- HfZrO$_{4}$ (I$\bar{4}$m2): r²SCAN (remark: doubtful: two programs disagree under PBEsol) birefringence (extraordinary less ordinary index) -0.027
- ScAlN$_{2}$ (P3m1), at p = 15 GPa: GGA-PBEsol (remark: doubtful) birefringence (extraordinary less ordinary index) 0.133
- CdS (F$\bar{4}$3m), in the CdSe lattice: GGA-PBE birefringence (extraordinary less ordinary index) 0.000; vs experiment: unstrained CdS (hexagonal, P63mc): size of the birefringence 0.023 (at 589 nm)
- MgZnO$_{2}$ (R3m): GGA-PBEsol (remark: doubtful: two programs disagree under PBEsol) birefringence (extraordinary less ordinary index) -0.043
- CsNaI$_{2}$ (P$\bar{3}$m1): GGA-PBE (remark: doubtful) birefringence (extraordinary less ordinary index) 0.037
- Li$_{3}$Cl$_{2}$F (I4/mmm): GGA-PBEsol (remark: doubtful) birefringence (extraordinary less ordinary index) -0.043
- LiIO$_{3}$ (P6$_{3}$), +3% axial strain in the [0001] direction: GGA-PBEsol (remark: doubtful) birefringence (extraordinary less ordinary index) -0.124; vs experiment: unstrained LiIO3 (α, P63): size of the birefringence 0.1406 (single crystal, at 1060 nm)
- tetragonal PbTiO$_{3}$, -0.75% axial strain in the [001] direction: GGA-PBE (remark: doubtful) birefringence (extraordinary less ordinary index) -0.069
- YAlO$_{3}$ (R$\bar{3}$c), ε$_{biax}$ = +3% in the (0001) plane: GGA-PBE (remark: doubtful) birefringence (extraordinary less ordinary index) -0.064; vs experiment: unstrained YAlO3 (Pnma): size of the birefringence 0.017 (single crystal, at 589 nm)
- ScInN2 (R-3m), -1.6% biaxial strain in the (0001) plane: GGA-PBEsol (remark: doubtful) birefringence (extraordinary less ordinary index) -0.035
- GaAs, in the GaP lattice: PW91 birefringence (extraordinary less ordinary index) 0.000
- InP: PBEsol+D3(BJ) birefringence (extraordinary less ordinary index) 0.000
- ZnTe: GGA-PBE birefringence (extraordinary less ordinary index) 0.000
- Li$_{3}$SbO$_{4}$ (I4/mmm), ε$_{biax}$ = +1.6% in the (001) plane: GGA-PBEsol (remark: doubtful) birefringence (extraordinary less ordinary index) -0.064
- BHfN$_{2}$Cl (I$\bar{4}$m2): GGA-PBEsol (remark: doubtful) birefringence (extraordinary less ordinary index) 0.038
- α-LiAlO$_{2}$ (R$\bar{3}$m), ε$_{biax}$ = +1.2% in the (0001) plane: GGA-PBEsol (remark: doubtful) birefringence (extraordinary less ordinary index) -0.062